DFT (PBEsol) run on CsLiTe (P6̄m2, #187) finished: incompressibility = 18 GPa
HSE06 hybrid DFT run on ZrNbBi (I4/mmm, #139) finished: incompressibility = 121 GPa
PET-OMAD-S (machine-learned potential) run on Li₂MgPbSe₃S (P1, #1) finished: incompressibility = 31 GPa
r2SCAN meta-GGA run on Nb2Co3NiSi4 (C222) finished: incompressibility = 216 GPa